Computed values

- dissociation of gaseous Sb(CF<sub>3</sub>)<sub>2</sub> into Sb(CF<sub>3</sub>) and CF<sub>3</sub>: PBE0-D3(BJ)//ωB97X-D3(BJ) (remark: not checked against measurements) BDE(0 K) 2.08 eV
- dissociation of CH<sub>2</sub>FCHF into C<sub>2</sub>H<sub>3</sub>F and F in the gas phase, parent molecule: 1,2-difluoroethyl radical: B2GP-PLYP-D3(BJ)//ωB97X-D3(BJ) (remark: not checked against measurements) BDE(0 K) 1.93 eV
- dissociation of gaseous CHF<sub>2</sub>OCH<sub>3</sub> into CHF<sub>2</sub> and OCH<sub>3</sub>, parent molecule: difluoromethyl methyl ether: B2GP-PLYP-D3(BJ)//ωB97X-D3(BJ) (remark: not checked against measurements) BDE(0 K) 4.22 eV
- gas-phase dissociation SbCl2(SMe) → SbCl(SMe) + Cl: B2GP-PLYP-D3(BJ)//ωB97X-D3(BJ) (remark: not checked against measurements) BDE(0 K) 3.36 eV
- gas-phase dissociation tBuCOOH → (CH3)3CCO + OH, parent molecule: pivalic acid: B2GP-PLYP-D3(BJ)//ωB97X-D3(BJ) (remark: not checked against measurements) BDE(0 K) 4.52 eV
- dissociation of CrS<sub>2</sub> into CrS and S in the gas phase: CCSD(T)//ωB97X-D3(BJ) (remark: not checked against measurements; some of this molecule's thresholds have a large triples correction) BDE(0 K) 3.37 eV
- the gas-phase dissociation BMe2Cl → BMeCl + CH3: PBE0-D3(BJ)//ωB97X-D3(BJ) (remark: not checked against measurements) BDE(0 K) 4.36 eV
- the gas-phase dissociation GeCl4(NMe3) → GeCl4 + NMe3: r2SCAN-D4//ωB97X-D3(BJ) (remark: not checked against measurements) BDE(0 K) 0.24 eV
- gas-phase dissociation SnH2(tBu) → SnH(tBu) + H: ωB97M-V//ωB97X-D3(BJ) (remark: not checked against measurements) BDE(0 K) 2.06 eV
- gas-phase dissociation TiCl4(NCMe) → TiCl4 + MeCN, NCMe: acetonitrile: ωB97M-V//ωB97X-D3(BJ) (remark: not checked against measurements) BDE(0 K) 0.37 eV
- the gas-phase dissociation WBr3 → WBr2 + Br: r2SCAN-D4//ωB97X-D3(BJ) (remark: not checked against measurements) BDE(0 K) 3.89 eV
- dissociation of PtO(OH) into Pt(OH) and O in the gas phase: CCSD(T)//ωB97X-D3(BJ) (remark: not checked against measurements; some of this molecule's thresholds have a large triples correction; spin-contaminated) BDE(0 K) 4.43 eV
- the gas-phase dissociation S3 → S2 + S, parent molecule: trisulfur: PBE0-D3(BJ)//ωB97X-D3(BJ) (remark: not checked against measurements) BDE(0 K) 2.57 eV
- gas-phase dissociation SnMeF3 → SnF3 + CH3: r2SCAN-D4//ωB97X-D3(BJ) (remark: not checked against measurements) BDE(0 K) 2.75 eV
- fragmentation of AlI into aluminum and iodine atoms in the vapor phase: r2SCAN-D4//ωB97X-D3(BJ) (remark: not checked against measurements) BDE(0 K) 3.66 eV
- gas-phase dissociation AlMe(Me-amd) → AlMe + Me-amd, Me-amd: N,N'-dimethylacetamidinato: PBE0-D3(BJ)//ωB97X-D3(BJ) (remark: not checked against measurements) BDE(0 K) 3.43 eV
- the gas-phase dissociation RhO2 → RhO + O: PBE0-D3(BJ)//ωB97X-D3(BJ) (remark: not checked against measurements) BDE(0 K) 3.92 eV
- the gas-phase dissociation Sn(tBu)(NMe2) → Sn(tBu) + NMe2: r2SCAN-D4//ωB97X-D3(BJ) (remark: not checked against measurements) BDE(0 K) 2.50 eV
- gas-phase dissociation SiH2(OSiMe3) → SiH(OSiMe3) + H: ωB97M-V//ωB97X-D3(BJ) (remark: not checked against measurements) BDE(0 K) 2.28 eV
- dissociation of SiHBrI into SiHI and Br in the gas phase: B2GP-PLYP-D3(BJ)//ωB97X-D3(BJ) (remark: not checked against measurements) BDE(0 K) 2.68 eV
- dissociation of MoI<sub>3</sub> into MoI<sub>2</sub> and I in the gas phase: ωB97M-V//ωB97X-D3(BJ) (remark: not checked against measurements) BDE(0 K) 2.40 eV
- gas-phase dissociation In(acac) → In + acac, acac: acetylacetonato: ωB97M-V//ωB97X-D3(BJ) (remark: not checked against measurements) BDE(0 K) 3.84 eV
- Pt(CO)(g) dissociating to Pt(g) and CO(g): PBE0-D3(BJ)//ωB97X-D3(BJ) (remark: not checked against measurements; includes a large, rough spin-orbit shift; a ground state's spin is unsure) BDE(0 K) 2.96 eV
- gas-phase dissociation GeH2(PMe3) → GeH2 + PMe3: r2SCAN-D4//ωB97X-D3(BJ) (remark: not checked against measurements) BDE(0 K) 1.68 eV